Computed values

triclinic Cs₂Ba₄I₉ in #2
functional: r²SCAN+rVV10
first-step mass loss due to I release: 45.4 %

trigonal Ca₂ThI₆ in #156
functional: r²SCAN+rVV10
first-step mass loss due to I release: 23.6 %